First-principles data

When the N interstitial (Nᵢ) in corundum (Al₂O₃) (charge +2, spin 1/2, about C1 symmetry, nucleus: N with 2 O at 1.33 to 1.37 Å and 1 Al at 1.92 Å, part of the defect and with the most spin) is calculated with HSE06 hybrid DFT (remark: a lower, rearranged state exists), the site-projected net spin of p character (PAW sphere) is 0.519 electrons.
When atomic N adsorbed on amorphous HfO2 with 6.7 F per nm² (0.84 adsorbates per nm²) is calculated with r2SCAN+rVV10 (remark: not checked against measurements; one small patch, and a learned potential made the glass; the surface is metastable, as it has a lower form; a bond of the surface opens), the adsorption energy (negative if bound) is -1.63 eV and the adsorption energy relative to ½ N₂ is 3.16 eV.
When atomic O adsorbed on Ru(0001), with a quarter layer of O in hcp hollows (2×2) (0.99 adsorbates per nm²) is calculated with vdW-DF2 (remark: a bond of the surface opens), the minimum O-Ru distance between adsorbate O and surface Ru is 2.02 Å.
We ran transition-state theory on rev-vdW-DF2//r2SCAN+rVV10 on HfCl4 adsorbed on a full inhibitor layer of acetylacetone (enol) (bound by Hacac + OH* → C5H7O2* + H2O; 2.0 per nm²) on amorphous TiO₂ with 4.1 OH/nm² (slab cell with a surface area of 1.46 nm²) (remark: not checked against measurements; one patch of a glass that a learned potential made; with estimated vibrations) and found that its activation energy for molecular desorption from the Arrhenius equation at 250 °C is 1.57 eV, its lg(k_des/s⁻¹), molecular desorption, T = 150 °C is -0.3, its lg(k_des/s⁻¹), molecular desorption, T = 250 °C is 3.2 and its lg(k_des/s⁻¹), molecular desorption, T = 350 °C is 5.7.
We ran r2SCAN meta-GGA on F solute occupying an interstitial site at a Σ75 (3 4̄ 0)/(2 1̄1 10) asymmetric boundary in bcc Mo, θ = 52.2° (rank 3 among 129 sites, lowest MLIP energy first, solute density 0.67 nm⁻²) (remark: not checked against measurements) and found that its segregation energy E_seg, referenced to the lowest-energy site in bulk Mo (negative means segregation is favorable) is -2.94 eV.
When the reaction Si-H* + SiH2(NEt2)2 → Si-SiH2(NEt2)* + HNEt2 (ligand exchange on a hydrogen-ended surface) on dimerized Si(100)-(2×1), θ(H) = 1 ML, one H on every dimer atom (lateral cell area of 1.18 nm²) is calculated with rev-vdW-DF2//r2SCAN+rVV10 (remark: not checked against measurements; a higher saddle may lie on the way; a lower path may exist; crowded by its periodic images; the saddle covers only part of the step; the saddle may be that of another motion), the activation barrier from the adsorbed state is 0.93 eV, the transition-state energy relative to the separated reactants is 0.31 eV and the overall barrier height, largest energy difference between any state and a later, higher one, counting desorption is 0.93 eV.
We ran ωB97M-V/C-PCM//B3LYP-D4 on the aqueous-phase attack of the OH⁻ ion that cleaves the Si–N bond of SiF₃-NHSiH₃ (a cluster representing silicon nitride) (3 additional explicit H₂O, etchant at 1 mol L⁻¹, associative reaction path) (remark: this method missed its lab check; the change with temperature is unreliable; ωB97M-V's Si-N barriers are far below those from measured etch rates) and found that its log10 of the Eyring rate constant per bond (s⁻¹) at 80 °C and 1 M etchant is 3.8.
We ran a collision-limit estimate on PBE0-D3(BJ) on the gas-phase reaction Zr(NH2)4 → Zr(NH2)3 + NH2 (remark: not checked against measurements) and found that its maximum possible log10 k∞ at 200 °C, k∞ in s⁻¹ is -26.3, its maximum possible log10 k∞ at 300 °C, k∞ in s⁻¹ is -18.6 and its maximum possible log10 k∞ at 400 °C, k∞ in s⁻¹ is -13.3.
When the monoanion [Cu(OH)₄]⁻ in water solution (square-planar configuration, multiplicity 1) is calculated with B3LYP-D4/C-PCM with 12 explicit outer waters, the ⟨r(Cu–O_OH)⟩ is 1.837 Å, the average number of hydrogen bonds donated to outer-sphere water molecules is 2.7 and the mean number of H-bonds accepted by the solute from the outer waters is 7.
When loss of OH⁺ from gaseous InF(OH)⁺ to leave neutral InF is calculated with ωB97M-V//ωB97X-D3(BJ) (remark: not checked against measurements), the reaction energy for dissociation at 0 K is 6.15 eV.
We ran r2SCAN+rVV10 on adsorbed CF₄ on a fluorinated monoclinic ZrO₂ (1̄11) surface carrying 18.0 F atoms per nm² (0.75 intact molecules per nm²) (remark: the surface is metastable, as it has a lower form) and found that its shortest nonbonded F···Zr distance between adsorbate F and surface Zr is 3.03 Å and its maximum change in C–F bond length upon adsorption is 0.023 Å.
We ran rev-vdW-DF2//r2SCAN+rVV10 on the reaction O-H* + Ru(cymene)(chd) → O-Ru(chd)(cymene·H)* (Ru(cymene)(chd) = (1,3-cyclohexadiene)(p-cymene)ruthenium) at a full inhibitor layer of bis(dimethylamino)dimethylsilane (bound by SiMe2(NMe2)2 + H* → SiC4H12N* + C2H7N; 2.1 per nm²) on amorphous SiO₂ with 4.1 OH/nm² (slab cell with a surface area of 1.45 nm²) (remark: not checked against measurements; one patch of a glass that a learned potential made; the slab has a lower form) and found that its energy of the adsorbed products relative to the separated reactants is 1.14 eV.